When Mn3 O8 Sn2 V1 (No. 12) is calculated with PBE+U, the formation energy is -1.93 eV per atom.

We ran DFT-PBEsol on C2 Si1 Ta1 (No. 25) and found that its formation energy is 0.44 eV per atom.